DFT-r2SCAN run on La3YAl8(10-11) slab [P3m1], terminated by half a plane of La, with LaAl beneath and, on the other side, terminated by half a plane of La, with 2 Al, Al, 2 Al, La and YAl beneath finished: avg. surface energy γs = 1.22 J m⁻², mean direction-averaged surface stress (tensile positive) = 1.4 N/m
DFT-HSE06 run on zinc-blende GaAs [F-43m], In on Ga's site next to interstitial Li (remark: shallow levels aren't counted) finished: q (only stable state) = 1 e
r²SCAN+rVV10 run on HgSbAs [C2/m] finished: first-neighbor distance r(As–As) = 2.44 angstrom, minimum antimony–arsenic bond distance d_min = 2.68 angstrom, minimum mercury–antimony bond distance d_min = 2.93 angstrom
r²SCAN with HSE06 band edges run on ZrSi2O6 [C2/c], N replacing O (NO), Wyck. 8f, x/a = 0.12, y/b = 0.06, z/c = 0.64 finished: number of unpaired spins in charge state +1 = 2, number of unpaired spins in charge state 0 = 1, number of unpaired spins in charge state -1 = 0.00